{"compound": "yttrium iron carbide (YFeC)", "space_group": "P42/mmc", "system": "Zn_Fe, 1 out of 8", "method": "r2SCAN+rVV10", "density of states within about 0.4 eV of the Fermi level [states/eV per atom]": 0.532, "spin polarisation near the Fermi level [%]": -31.60, "net spin moment of the cell [μB]": 12.6, "largest spin moment on one atom [μB]": 2.201}
{"compound": "Rh4ScSn7", "space_group": "Imma", "system": "middle pair", "method": "optPBE-vdW", "density of states within about 0.4 eV of the Fermi level [states/eV per atom]": 0.455}
{"compound": "intermetallic La3Y2Sn3", "space_group": "P63/mcm", "system": "In_Sn, 1 out of 12", "method": "HSE06", "density of states within about 0.4 eV of the Fermi level [states/eV per atom]": 0.691}
{"compound": "cobalt aluminum germanide (Co2Al2Ge)", "space_group": "P-3m1", "system": "Al_Ge⁰, cell size N_atoms = 30", "method": "HSE06", "density of states within about 0.4 eV of the Fermi level [states/eV per atom]": 0.468}
{"compound": "spinel Mg2VO4", "system": "In_Mg, 1 out of 8", "method": "PBEsol", "density of states within about 0.4 eV of the Fermi level [states/eV per atom]": 0.357, "spin polarisation near the Fermi level [%]": 99.82, "net spin moment of the cell [μB]": 5, "largest spin moment on one atom [μB]": 1.043}
{"compound": "intermetallic Au8Ag3In2", "space_group": "Cmmm", "system": "Au_Ag⁰ (12-fold site), cell size N_atoms = 26", "method": "PBEsol", "density of states within about 0.4 eV of the Fermi level [states/eV per atom]": 0.302}
{"compound": "barium palladium phosphide (BaPd2P4)", "space_group": "I4/mmm", "system": "S_P, 1 out of 16", "method": "HSE06", "density of states within about 0.4 eV of the Fermi level [states/eV per atom]": 0.180}
{"compound": "S6 Se2 Ta3 W1", "space_group": "Imm2", "system": "Se_S⁰ (next to 2 Ta and 1 W), cell size N_atoms = 24", "method": "LDA", "density of states within about 0.4 eV of the Fermi level [states/eV per atom]": 0.532}
{"compound": "palladium mercury selenide (Pd5HgSe)", "space_group": "P4/mmm", "method": "MS-B86bl", "density of states within about 0.4 eV of the Fermi level [states/eV per atom]": 0.357}
{"compound": "barium calcium copper oxide (BaCaCuO3)", "space_group": "P-1", "system": "Pb_Ba, 1 out of 6", "method": "r2SCAN+SOC", "density of states within about 0.4 eV of the Fermi level [states/eV per atom]": 0.128}
{"compound": "intermetallic ZrAgCu", "space_group": "P-6m2", "system": "Nb_Zr, 1 out of 12", "method": "HSE06", "density of states within about 0.4 eV of the Fermi level [states/eV per atom]": 0.500}
{"compound": "MgPt7", "space_group": "Fm-3m", "method": "optB88-vdW", "density of states within about 0.4 eV of the Fermi level [states/eV per atom]": 1.027}
{"compound": "intermetallic Mg14YSn", "space_group": "Amm2", "system": "C_i⁰, cell size N_atoms = 32", "method": "rSCAN", "density of states within about 0.4 eV of the Fermi level [states/eV per atom]": 0.392}
{"compound": "Ba3 N2 Ni1 O1", "space_group": "P4/mmm", "system": "Vac_O⁰, cell size N_atoms = 28", "method": "PBEsol", "remark": "doubtful: the moment doesn't fit the electron count, so bands are partly filled on this k-mesh", "density of states within about 0.4 eV of the Fermi level [states/eV per atom]": 0.421, "spin polarisation near the Fermi level [%]": -28.73, "net spin moment of the cell [μB]": 5.819, "largest spin moment on one atom [μB]": 0.815}
{"compound": "strontium copper germanide (SrCuGe)", "space_group": "P-6m2", "system": "Li_Cu, 1 out of 8", "method": "r2SCAN", "density of states within about 0.4 eV of the Fermi level [states/eV per atom]": 0.540}
{"compound": "intermetallic ZrRhIn", "space_group": "Amm2", "method": "MVS", "density of states within about 0.4 eV of the Fermi level [states/eV per atom]": 0.716}